First-principles data

According to r²SCAN, a self-trapped electron in Ba(AsF6)F (P-1) has a polaron self-trapping energy of 2.05 eV, a level position below the CBM of 4.42 eV, a strain energy of the distorted lattice of 2.37 eV and a hopping barrier of 0.99 eV.
According to r²SCAN, a self-localized hole in frankdicksonite (barium difluoride) has a polaron self-trapping energy of 1.61 eV, a level position above the VBM of 4.54 eV, a strain energy of the distorted lattice of 2.93 eV and a hopping barrier of 0.27 eV.
According to r²SCAN+rVV10, a self-trapped hole in Te2SeO7 (Pmn21) has a polaron self-trapping energy of 0.43 eV, a level position above the VBM of 1.57 eV, a strain energy of the distorted lattice of 1.14 eV and a hopping barrier of 0.22 eV.
At the r²SCAN level, a self-localized hole in Mg₃Al₁₄O₂₄ (Cm) shows a polaron self-trapping energy of 1.22 eV, a level position above the VBM of 2.59 eV and a strain energy of the distorted lattice of 1.37 eV.
At the r²SCAN level, a self-localized hole in KCuZrS₃ (Cmcm) (remark: no self-trapped carrier was found) shows a polaron self-trapping energy of 0.00 eV.
At the r²SCAN level, a self-trapped electron in Cd2(SO4)(OH)2 (C2/c) (remark: no self-trapped carrier was found) shows a polaron self-trapping energy of 0.00 eV.
At the r²SCAN level, an excess electron self-trapped as a small polaron in AgNb₃O₈ (Ibam) (remark: no self-trapped carrier was found) shows a polaron self-trapping energy of 0.00 eV.
According to r²SCAN, an excess electron self-trapped as a small polaron in wolframite indium orthoniobate has a polaron self-trapping energy of 0.21 eV, a level position below the CBM of 0.78 eV and a strain energy of the distorted lattice of 0.57 eV.
At the r²SCAN+rVV10 level, an excess electron self-trapped as a small polaron in rhombohedral indium(II) selenide (remark: no self-trapped carrier was found) shows a polaron self-trapping energy of 0.00 eV.
At the r²SCAN level, a self-localized hole in tetragonal scheelite bismuth orthovanadate (remark: no self-trapped carrier was found) shows a polaron self-trapping energy of 0.00 eV.
According to r²SCAN, a self-localized hole in Y₃ScO₆ (R-3) has a polaron self-trapping energy of 0.48 eV, a level position above the VBM of 1.47 eV, a strain energy of the distorted lattice of 0.99 eV and a hopping barrier of 0.03 eV.
At the r²SCAN level, a self-localized hole in Mg₃TeO₆ (magnesium orthotellurate) (R-3) shows a polaron self-trapping energy of 0.80 eV, a level position above the VBM of 2.18 eV, a strain energy of the distorted lattice of 1.38 eV and a hopping barrier of 0.14 eV.